Computed values

| Formula | Symmetry | Case | Functional | Remark | Result |
|---|---|---|---|---|---|
| O dangling bond with one Si backbond near the interface of SiO$_2$ on Si$_{0.5}$Ge$_{0.5}$(001) pseudomorphic to Si | - | 5.3 Å into the amorphous SiO2 from interface 1, total charge 0, reaction: O-H + H′2 → O-H′ + HH′ | RPBE | one path at one site in one model; the products have a lower arrangement; the same calculation in HSE06 missed its lab check | final-state energy relative to the isolated neutral passivated site and gas-phase H$_2$ 0.20 eV |
| GaSb | F$\bar{4}$3m | under uniaxial compression along [100], all other stress components relaxed | r2SCAN | - | E$_{strain}$ at 12% compressive strain 74.1 meV/atom; E$_{strain}$ at 14% compressive strain 97.2 meV/atom; E$_{strain}$ at 16% compressive strain 121.7 meV/atom; E$_{strain}$ at 18% compressive strain 147.1 meV/atom; E$_{strain}$ at 20% compressive strain 172.8 meV/atom |